{"formula": "Dy2MgCo2", "sg": "Immm", "xc": "DFT (r2SCAN)", "modulus of rigidity [GPa]": 29, "tensile modulus [GPa]": 77}
{"formula": "monoclinic LuRuO4", "sg": "No. 14", "xc": "DFT (r2SCAN)", "modulus of rigidity [GPa]": 86, "tensile modulus [GPa]": 224}
{"formula": "BaBiO2Cl", "sg": "Cmcm", "xc": "r2SCAN+rVV10", "modulus of rigidity [GPa]": 23, "tensile modulus [GPa]": 59}
{"formula": "Pt2Te", "sg": "Pnma", "xc": "DFT (r2SCAN)", "modulus of rigidity [GPa]": 22, "tensile modulus [GPa]": 63}